harmonic transition-state theory on RPBE//rev-vdW-DF2 predicts that the reaction Ti(CH3)2Cp2* → Ti(cyclo[CCHCHCHCH])(CH3)2(Cp)* + H* on Si-terminated C54-TiSi2(111) precovered with 17.6 Ti per nm² (1.82 nm² cell) (remark: the program warned about an electronic state; the barrier may be too low, as DFT didn't follow the whole path; may be too fast, as any rise to the separated fragments isn't counted) has a log10 of the reaction probability per incident gas molecule at 300 °C of 0.0.
harmonic transition-state theory on rev-vdW-DF2 predicts that CH3CH(CH3)OH* decomposition to CH3CH(CH3)O* + H* over Ru(0001) in the presence of coadsorbed ethylcyclopentadienyl (EtCp) at 1.9 nm⁻² (1.59 nm² cell) (remark: this method missed its lab check on clean surfaces' barriers; any barrier to entering the layer is left out; may be too fast, as any rise to the separated fragments isn't counted) has a log10 of the reactive sticking coefficient at 300 °C, neglecting site blocking by the layer of -0.3.
harmonic transition-state theory on optB88-vdW//rev-vdW-DF2 predicts that the decomposition of MoOCl4* to MoCl4* + O* over silicon-terminated tetragonal MoSi2(112) with preadsorbed molybdenum (19.4 atoms/nm²) (1.24 nm² cell) (remark: the same calculation in rev-vdW-DF2 missed its lab check on clean surfaces' barriers; the barrier may be far too high, as the path may not begin at the reactant's lowest pose; the surface itself rearranges; the layer rearranges into a lower form than its reference; only an estimate, as no saddle converged; may be too fast, as any rise to the separated fragments isn't counted) has a log10 of the reaction probability per incident gas molecule at 300 °C of 0.0.
harmonic transition-state theory on optB88-vdW//rev-vdW-DF2 predicts that Al(C2H5)3* → Al(C2H5)2* + C2H5* on acac-precovered, Al-terminated θ-CuAl2(001) (1.1 acac/nm²) (1.83 nm² cell, acac: acetylacetonate) (remark: the same calculation in rev-vdW-DF2 missed its lab check on clean surfaces' barriers; may be too fast, as any rise to the separated fragments isn't counted) has a log10 of the reactive sticking coefficient at 300 °C, neglecting site blocking by the layer of 0.0.
harmonic transition-state theory on r2SCAN+rVV10//rev-vdW-DF2 gives H2O* → OH* + H* on Ir(111) precovered with 13.6 F/nm² (1.03 nm² cell) (remark: the same calculation in rev-vdW-DF2 missed its lab check on clean surfaces' barriers; any barrier to entering the layer is left out) a log10 of the reactive sticking coefficient at 300 °C, neglecting site blocking by the layer of -1.0.
harmonic transition-state theory on optB88-vdW//rev-vdW-DF2 gives breakdown of AlH(CH3)2 already adsorbed on Al/Ir-terminated IrAl(110) into AlH(CH3)* and CH3* (remark: the same calculation in rev-vdW-DF2 missed its lab check on barriers; it probably has a faster way to split) a log10 of the reaction probability per incident gas molecule at 300 °C of 0.0.
harmonic transition-state theory on optB88-vdW//rev-vdW-DF2 predicts that the dissociation of adsorbed MoO2Br2 into adsorbed MoOBr2 and O on NH-precovered Mo(110) (7.1 NH per nm²) (1.12 nm² cell) (remark: the same calculation in rev-vdW-DF2 missed its lab check on clean surfaces' barriers; the layer has a lower arrangement that the search missed; the layer rearranges into a higher form than its reference, and a lower one may exist; the search may have missed a lower arrangement of the layer; may be too fast, as any rise to the separated fragments isn't counted) has a log10 of the reactive sticking coefficient at 300 °C, neglecting site blocking by the layer of 0.0.
harmonic transition-state theory on r2SCAN+rVV10//rev-vdW-DF2 predicts that Rh(CH2CHCH2)3(a) → Rh(CH2CHCH2)2(a) + CH2CHCH2(a) on hydrogen-precovered rhodium (111) at 5.1 H nm⁻² (1.57 nm² cell) (remark: the same calculation in rev-vdW-DF2 missed its lab check on clean surfaces' barriers; any barrier to entering the layer is left out; only an estimate, as no saddle converged; the slab's lower magnetic state isn't used; may be too fast, as any rise to the separated fragments isn't counted) has a log10 of the reactive sticking coefficient at 300 °C, neglecting site blocking by the layer of 0.0.